Within r2SCAN meta-GGA, cubic Ba₂GaTaO₆ in Fm-3m, #225 is found to have a calculated band gap of 4.46 eV.
Within DFT (PBE), orthorhombic K₂MnO₂ in Ibam, #72 is found to have a calculated least direct gap of 0.64 eV.
Within r2SCAN meta-GGA, TiPdP8 in P-31c is found to have a volume of 16.0 Å³ per atom.
hexagonal RbZnAs in P6₃/mmc, #194 was studied in DFT (PBE), where its formation energy equals -0.45 eV per atom.
trigonal CaAlGeH in P3m1, #156 was studied in r2SCAN+rVV10, where its formation energy equals -0.56 eV per atom.
tetragonal NaAgMnI₄ in I-4, #82 was studied in PBEsol+DMFT at 600 K, where its magnetic ions' share of the states at the poorer edge of that gap equals 6 %.
Within r2SCAN+U, monoclinic Cs₃Co₂O₅ in Cm, #8 is found to have a formation energy of -1.35 eV per atom.
Within r2SCAN meta-GGA, tetragonal LaMn₄Th₃N₈ in P4/mmm, #123 is found to have a density of 9.19 g/cm³, an energy above competing phases of -21 meV/atom, a cohesive energy of 5.93 eV/atom and a states at Fermi level of 0.13 per eV per atom.
Within r2SCAN+rVV10, K5Cu2Cl8 in Immm is found to have a density of 2.26 g/cm³ and a cohesive energy of 3.27 eV/atom.
Within HSE06 hybrid DFT, monoclinic V₃BrCl₅ in Cm, #8 is found to have a calculated band gap of 3.98 eV.
Within r2SCAN meta-GGA, LaNi5Ga3 in Cmcm is found to have a formation energy of -0.41 eV per atom.
Within r2SCAN+rVV10, tetragonal KSiB₅ in P4mm, #99 is found to have a density of 2.31 g/cm³ and a cohesive energy of 5.43 eV/atom.
tetragonal RbBe₂PS in I4mm, #107 (gap: G0W0, wavelength: 589, thickness: 500) was studied in G₀W₀@r2SCAN, where its calculated band gap by G0W0 to which the spectrum is moved equals 3.40 eV.
Within r2SCAN meta-GGA, HgCo2O4 in Fd-3m (no spin) is found to have a shear modulus of 51 GPa and a Young's modulus of 141 GPa.
Within DD-r2SCANH, K2NaAlP2 in Ibam is found to have a calculated band gap of 2.99 eV.
Within r2SCAN meta-GGA, hexagonal ZrMnP in P-62m, #189 is found to have a density of 6.41 g/cm³, a cohesive energy of 5.17 eV/atom and a states at Fermi level of 0.492 per eV per atom.